Calculated properties

Compound; Space group; System; Method; Remark; Result; measured
Nb6TiPt; Pm-3; -; GGA-PBEsol; -; "longitudinal sound velocity vl (polycrystalline) 5.564 km/s; isotropic aggregate VS 2.844 km/s; ΘD (elastic) 367.7 K"; -
V₂ZrS₄Se₂; P-3m1; -; r²SCAN+rVV10; without LO-TO splitting; maximum zone-center phonon frequency (no LO-TO splitting) 382 cm-1; -
arsenopyrite-type RuSbTe; -; -; r²SCAN; -; "theoretical density 8.642 g/cc; average nearest-neighbor distance 2.620 Å; cell length a 6.655 Å; cell parameter along the b axis 6.582 Å; unit-cell parameter c 6.750 Å; conventional-cell β 114.4 degrees"; density 8.87 g/cm³ (arsenopyrite type, 298 K, X-ray density)
Pd₃Fe; I4/mmm; -; HSE; -; V/N 14.5 Å^3/atom; -
Be2Zn4S2Te3Se; C2; -; vdW-DF3-opt1; doubtful: it includes the strain energy of another functional's geometry; mixing energy relative to BeZn₂SSe₂ and BeZn₂STe₂ in the Imm2 structure 6.938 meV atom⁻¹; -
PtSrO₃; Imma; -; AM05; doubtful: the gap is so narrow that the bands may be crossed or inverted; calculated Eg^dir 0.181 eV; -
SnSrF₆; R-3; -; SOGGA11; doubtful; CBM effective mass 0.74 m_e; -
ordered Rb₂S₀.₅Se₀.₅; P4/mmm; -; PET-MAD-S 1.6+D3(BJ) (machine-learned potential); -; bulk elastic modulus 17 GPa; -
MoLuN₃; Cmcm; -; r²SCAN; -; "direction-averaged hole mass mh (harmonic mean) 0.720 m_e; polycrystalline shear modulus in the Voigt-Reuss-Hill approximation 77.78 GPa; VRH Young's modulus 201.2 GPa; ν_VRH 0.293; longitudinal sound velocity vl (polycrystalline) 5.757 km/s"; -
SnGeSi; C2/m; -; GGA-PBEsol; -; "lowest zone-center optical phonon frequency (negative if imaginary) 52.53 cm-1; isotropic average of the lattice thermal conductivity tensor at 300 K 22.48 W/m-K; average κL at 300 K (isotopically pure) 24.15 W/m-K"; -
SnMgPb₂S₄; Pmm2; same cell size and shape as Pb₂CdSnS₄; rev-vdW-DF2; -; calculated bandgap energy 0.00 eV; -
CaCs₂BrClI₂; Immm; -; DFT-LDA; -; CBM effective mass 0.32 m_e; -
BiHgP; P3m1; -; HSE; -; calculated bandgap energy 0.00 eV; -
Al₂Co₂Si; P-3m1; -1% strain applied along the [0001] axis; r²SCAN; -; lowest zone-center optical phonon frequency (negative if imaginary) 235.0 cm-1; -
Y2CuAgSn; Amm2; at 4 GPa; r²SCAN+SOC; -; V/N 21.4 Å^3/atom; -
SnZnPb₃Te₅; R3m; -; r²SCAN; -; V/N 31.9 Å^3/atom; -